We ran ωB97M-V//r2SCAN+rVV10 on the reaction O-H* + Ru(acac)2(CO)2 → O-Ru(acac)(CO)2* + Hacac (Ru(acac)2(CO)2 = bis(acetylacetonato)dicarbonylruthenium) on a-SiO2 (4.1 OH/nm²) (supercell area of 1.45 nm²) (remark: r2SCAN+rVV10 missed its lab check on barriers; an approximate top, which may be no true saddle; crowded by its periodic images; one patch of a glass that a learned potential made; the saddle may be that of another motion; the slab has a lower form) and found that its activation barrier from the adsorbed state is 1.16 eV and its ETS relative to the separated reactants is -0.23 eV.
When the reaction O-H* + HfCl4 → O-HfCl3* + HCl (first ligand exchange) on mixed OH- and H-terminated Ge(100)-(2×1), one of each on every dimer, OH all on one side of the dimer row (surface supercell of 1.28 nm²) is calculated with r2SCAN+rVV10 (remark: this method missed its lab check on barriers), the activation energy from the adsorbed state is 0.87 eV, the ETS relative to separated reactants is -0.79 eV, the ΔE‡_rev (adsorbed products) is 0.06 eV and the overall energy barrier including desorption (largest rise from any state to a later one) is 0.96 eV.